Compound	System	Theory	Remark	Absolute IR intensity A per cell (E-field perpendicular to the surface) [km/mol]
α-cristobalite SiO$_2$(101) with a single-silanol density of 4.9 nm⁻²	band of the O-H stretch of weakly hydrogen-bonded OH bonded to Si (2 modes per cell) at the reacting site after the step O-H* + Si(nPr)Cl3 → O-SiCl3* + C3H8, slab model with a cell area of 1.6 nm²	PBEsol	not checked against measurements; the product may have lower forms	150